Computed values

Calculations on Zn2Ni5La2 (R-3m) with r²SCAN yield a Ni–Ni nearest-neighbor distance of 2.46 Å, a nearest-neighbour bond length d(Ni–Zn) of 2.53 Å and a nearest-neighbour bond length d(La–Ni) of 2.90 Å.
Calculations on Y3Rh2Ge7 (Cmmm) with r²SCAN yield a nearest-neighbour bond length d(Rh–Ge) of 2.39 Å and a nearest-neighbour bond length d(Y–Ge) of 3.01 Å.
Calculations on AlGaZnTe4 (I-4) with r²SCAN+rVV10 yield a nearest-neighbour bond length d(Al–Te) of 2.63 Å, a nearest-neighbour bond length d(Ga–Te) of 2.63 Å and a nearest-neighbour bond length d(Zn–Te) of 2.65 Å.
With r²SCAN+rVV10, we obtain for C16H14N4NiO6S4 (P-1) a nearest-neighbour bond length d(C–S) of 1.72 Å and a nearest-neighbour bond length d(Ni–S) of 2.16 Å.
Calculations on Zn16MgLa2 (R3m) with r²SCAN yield a Zn–Zn nearest-neighbor distance of 2.59 Å, a nearest-neighbour bond length d(Mg–Zn) of 2.67 Å and a nearest-neighbour bond length d(La–Zn) of 3.08 Å.
With r²SCAN, we obtain for Ga6Au2Ba (P4/mmm) a nearest-neighbour bond length d(Au–Ga) of 2.64 Å, a Ga–Ga nearest-neighbor distance of 2.81 Å and a nearest-neighbour bond length d(Ba–Ga) of 3.53 Å.
Calculations on Mo2Nb6Hf (C2/m) with r²SCAN yield a nearest-neighbour bond length d(Nb–Mo) of 2.71 Å and a nearest-neighbour bond length d(Hf–Mo) of 2.88 Å.
With r²SCAN, we obtain for AgRhS2 (R3m) a nearest-neighbour bond length d(Rh–S) of 2.36 Å and a nearest-neighbour bond length d(Ag–S) of 2.42 Å.
Calculations on GaRh2Sr2 (C2/c) with r²SCAN yield a nearest-neighbour bond length d(Rh–Ga) of 2.53 Å and a nearest-neighbour bond length d(Sr–Rh) of 3.10 Å.
With r²SCAN, we obtain for α-LiUO6As a nearest-neighbour bond length d(As–O) of 1.68 Å, a nearest-neighbour bond length d(U–O) of 1.77 Å and a nearest-neighbour bond length d(Li–O) of 1.92 Å.
Calculations on V2NbZrGe2 (P4mm) with r²SCAN yield a nearest-neighbour bond length d(V–Ge) of 2.59 Å, a V–V nearest-neighbor distance of 2.59 Å, a nearest-neighbour bond length d(Nb–Ge) of 2.70 Å and a nearest-neighbour bond length d(Zr–Ge) of 2.71 Å.
With r²SCAN, we obtain for Ga2Ca3Ge2 (C2/m) a nearest-neighbour bond length d(Ga–Ge) of 2.49 Å, a nearest-neighbour bond length d(Ca–Ge) of 3.04 Å and a nearest-neighbour bond length d(Ca–Ga) of 3.06 Å.
Calculations on ZnZr2ScN (P4/mmm) with r²SCAN yield a nearest-neighbour bond length d(Sc–N) of 2.18 Å, a nearest-neighbour bond length d(Zr–N) of 2.22 Å and a nearest-neighbour bond length d(Zr–Zn) of 3.11 Å.
Calculations on AlLaGe2 (Cmcm) with r²SCAN yield a nearest-neighbour bond length d(Al–Ge) of 2.49 Å and a nearest-neighbour bond length d(La–Ge) of 3.19 Å.
With r²SCAN, we obtain for eta-Sn4Au (Ccce) a nearest-neighbour bond length d(Au–Sn) of 2.89 Å.
Calculations on Ga2PtPd (P21) with r²SCAN yield a nearest-neighbour bond length d(Pt–Ga) of 2.55 Å and a nearest-neighbour bond length d(Pd–Ga) of 2.56 Å.